Crystal  Space group  System  Functional  Calculated direct band gap [eV]  experiment
Ge$_{2}$Sn$_{4}$Se$_{5}$Te  #156  -0.5% (11$\bar{2}$0) biaxial strain  LDA  0.377  -
ordered Si$_{0.5}$Ge$_{0.5}$  #156  +4.5% (0001) biaxial strain  M05-2X  1.978  -
Hg$_{2}$AsI$_{2}$  #2  fixed Hg$_{2}$SbI$_{2}$ cell  HSE06+D3(BJ)  2.528  -
YIn2AlN4  I-4  -  CAM-B3LYP  5.505  -
LiAu$_{2}$SbS$_{4}$  #82  fixed LiAg$_{2}$SbS$_{4}$ cell  HSE06  0.908  -
Al$_{2}$BAs$_{3}$  #156  -1% strain applied along the [0001] axis  HSEsol  1.160  -
BeO  I4/m  +4.5% biaxial strain in the (001) plane  TASK  8.443  unstrained BeO (wurtzite, P63mc): band gap 10.63 eV (77 K, direct)
kesterite Ag$_{2}$ZnSnTe$_{4}$  -  +0.75% (001) biaxial strain  evGW0@r2SCAN  0.803  -